1. product complex of the gas-phase ligand exchange ScCp3 + AlH3 → ScHCp2 + AlH2Cp, multiplicity: singlet: PBE0-D3(BJ)//ωB97X-D3(BJ) (remark: not checked against measurements) relative enthalpy at 298 K (vs. separated reactants) -157.0 kJ/mol
2. entrance-channel complex of the gas-phase WCl5 + B(OH)(OSiH3)2 → W(OB(OSiH3)2)Cl4 + HCl reaction, doublet; second reactant: a molecular model of boron's hydroxyl; surface modeled: silica: r2SCAN-D4//ωB97X-D3(BJ) (remark: not checked against measurements; strong spin-orbit coupling is left out) relative enthalpy at 298 K (vs. separated reactants) -54.0 kJ/mol
3. reactant complex (RC) of HN(CH3)2(g) + cyclo[OSiH2OSiH2OSiH2](g) → CH3N(CH3)SiH2OSiH2OSiH2OH(g), singlet; second reactant: a molecular model of a siloxane ring of three Si; surface modeled: silica: PW6B95-D3(BJ)//ωB97X-D3(BJ) (remark: not checked against measurements) relative enthalpy at 298 K (vs. separated reactants) -30.7 kJ/mol
4. reactant complex of the gas-phase reaction HfCpCl3 + Si(O)(OSiH3)2 → Hf(OSiCl(OSiH3)2)CpCl2, singlet; second reactant: a molecular model of a silanone, which is an Si=O; surface modeled: silica: PW6B95-D3(BJ)//ωB97X-D3(BJ) (remark: not checked against measurements) relative enthalpy at 298 K (vs. separated reactants) -101.1 kJ/mol
5. reactant complex of the gas-phase reaction HfCpCl3 + Si(OH)2(OSiH3)2 → Hf(OSi(OH)(OSiH3)2)CpCl2 + HCl, singlet; second reactant: a molecular model of a geminal silanol; surface modeled: silica: PW6B95-D3(BJ)//ωB97X-D3(BJ) (remark: not checked against measurements) relative enthalpy at 298 K (vs. separated reactants) -69.0 kJ/mol
6. intermediate species in the vapor-phase ligand exchange of IrCl3 with Al(CH3)3 producing Ir(CH3)Cl2 and Al(CH3)2Cl, triplet, with both the old and the new bonds, off the path: r2SCAN-D4//ωB97X-D3(BJ) (remark: not checked against measurements; strong spin-orbit coupling is left out) relative enthalpy at 298 K (vs. separated reactants) -177.4 kJ/mol
7. product complex of the gas-phase ligand exchange Ir(acac)(CO)2 + Zn(C2H5)2 → Ir(C2H5)(CO)2 + Zn(C2H5)(acac), singlet; acac: acetylacetonate: PBE0-D3(BJ)//ωB97X-D3(BJ) (remark: not checked against measurements) relative enthalpy at 298 K (vs. separated reactants) -44.4 kJ/mol
8. product complex of the gas-phase ligand exchange Cu(iPr-amd) + AlCl3 → CuCl + Al(iPr-amd)Cl2, singlet; iPr-amd: N,N'-diisopropylacetamidinate: PBE0-D3(BJ)//ωB97X-D3(BJ) (remark: not checked against measurements) relative enthalpy at 298 K (vs. separated reactants) -307.3 kJ/mol
9. product complex of the gas-phase reaction Ru(EtCp)(dmpd) + SiH(NH2)3 → RuH(dmpd) + Si(NH2)3(cyclo[C(CH2CH3)CHCHCHCH]), singlet; second reactant: a molecular model of a hydride on nitride; surface modeled: silicon nitride; dmpd: 2,4-dimethylpentadienyl: r2SCAN-D4//ωB97X-D3(BJ) (remark: not checked against measurements) relative enthalpy at 298 K (vs. separated reactants) 55.9 kJ/mol
10. the reactant complex of the gas-phase reaction HfCp2Cl2 + SiH(OSiH3)3 → HfHCp2Cl + SiCl(OSiH3)3, singlet; second reactant: a molecular model of a hydride; surface modeled: silica: PW6B95-D3(BJ)//ωB97X-D3(BJ) (remark: not checked against measurements) relative enthalpy at 298 K (vs. separated reactants) -33.8 kJ/mol
11. reactant complex of the gas-phase abstraction Ru(dmpd)2 + H → Ru(CH3C(CH2)CHC(CH2)CH2)(dmpd) + H2, doublet; dmpd: 2,4-dimethylpentadienyl: ωB97M-V//ωB97X-D3(BJ) (remark: not checked against measurements) relative enthalpy at 298 K (vs. separated reactants) -68.9 kJ/mol
12. reactant complex of the gas-phase reaction MoO2Br2 + cyclo[NHSiH2NHSiH2] → MoO2(cyclo[NSiH2NHSiH2])Br + HBr, singlet; second reactant: a molecular model of a silazane ring of two Si; surface modeled: silicon nitride: PW6B95-D3(BJ)//ωB97X-D3(BJ) (remark: not checked against measurements; a structure keeps a stray imaginary mode) relative enthalpy at 298 K (vs. separated reactants) -53.9 kJ/mol
13. post-reaction complex for the gas-phase ligand metathesis MoOCl4 + Zn(C2H5)2 → MoO(C2H5)Cl3 + Zn(C2H5)Cl, multiplicity: singlet: PW6B95-D3(BJ)//ωB97X-D3(BJ) (ωB97X-V for some structures) (remark: not checked against measurements) relative enthalpy at 298 K (vs. separated reactants) -164.0 kJ/mol
14. reactant complex of the gas-phase reaction Mo(cyclo[CH2CHCHCHCHCHCH])(CO)2 + Si(NH2)4 → MoH(cyclo[CH2CHCHCHCHCHCH])(NHSi(NH2)3)(CO)2, singlet; second reactant: a molecular model of an amino group; surface modeled: silicon nitride: PW6B95-D3(BJ)//ωB97X-D3(BJ) (remark: not checked against measurements) relative enthalpy at 298 K (vs. separated reactants) -126.2 kJ/mol
15. intermediate species in the vapor-phase ligand exchange of Rh(CH2CHCH2)3 with BH3 producing RhH(CH2CHCH2)2 and BH2CH2CHCH2, on the singlet surface, new bonds made with the old ones still present: ωB97M-V//ωB97X-D3(BJ) (remark: not checked against measurements) relative enthalpy at 298 K (vs. separated reactants) -105.2 kJ/mol
16. the reactant complex of the gas-phase abstraction MoO2Br2 + H → MoO2Br + HBr, doublet: PBE0-D3(BJ)//ωB97X-D3(BJ) (remark: not checked against measurements) relative enthalpy at 298 K (vs. separated reactants) -23.4 kJ/mol
17. product complex of the gas-phase reaction Ru(C2H5)Cp(CO)2 + Si(NH2)4 → Ru(NHSi(NH2)3)(C2H5)(CO)2 + CpH, singlet; second reactant: a molecular model of an amino group; surface modeled: silicon nitride: PBE0-D3(BJ)//ωB97X-D3(BJ) (remark: not checked against measurements) relative enthalpy at 298 K (vs. separated reactants) 69.7 kJ/mol
18. gas-phase encounter complex of MoCl5 and HOSiH2OSiH2OH leading to Mo(OSiH2OSiH2OH)Cl4 and HCl, doublet; second reactant: a molecular model of a pair of neighbouring silanols; surface modeled: silica: r2SCAN-D4//ωB97X-D3(BJ) (remark: not checked against measurements) relative enthalpy at 298 K (vs. separated reactants) -66.5 kJ/mol
19. an intermediate of the gas-phase abstraction NiCl2 + SiH3 → NiCl + SiH3Cl, doublet, with both the old and the new bonds: ωB97M-V//ωB97X-D3(BJ) (remark: not checked against measurements) relative enthalpy at 298 K (vs. separated reactants) -202.2 kJ/mol
20. reactant complex of the gas-phase ligand exchange MoH2Cp2 + Al(CH3)3 → MoH(CH3)Cp2 + AlH(CH3)2, multiplicity: singlet: PBE0-D3(BJ)//ωB97X-D3(BJ) (remark: not checked against measurements) relative enthalpy at 298 K (vs. separated reactants) -74.1 kJ/mol
21. post-reaction complex for the gas-phase ligand metathesis WF6 + BH3 → WHF5 + BH2F, multiplicity: singlet: PW6B95-D3(BJ)//ωB97X-D3(BJ) (remark: not checked against measurements) relative enthalpy at 298 K (vs. separated reactants) -44.0 kJ/mol
22. reactant complex of the gas-phase ligand exchange SiH3N(CH3)2 + Al(CH3)3 → SiH3CH3 + Al(N(CH3)2)(CH3)2, multiplicity: singlet: PBE0-D3(BJ)//ωB97X-D3(BJ) (remark: not checked against measurements) relative enthalpy at 298 K (vs. separated reactants) -91.1 kJ/mol
23. reactant complex of the gas-phase ligand exchange Rh(C2H4)2Cp + AlCl3 → Rh(C2H4)2Cl + AlCpCl2, multiplicity: singlet: PBE0-D3(BJ)//ωB97X-D3(BJ) (remark: not checked against measurements) relative enthalpy at 298 K (vs. separated reactants) -112.6 kJ/mol
24. post-reaction complex for the gas-phase ligand metathesis WO2Cl2 + AlH3 → WH(O)2Cl + AlH2Cl, multiplicity: singlet: r2SCAN-D4//ωB97X-D3(BJ) (remark: not checked against measurements) relative enthalpy at 298 K (vs. separated reactants) -151.4 kJ/mol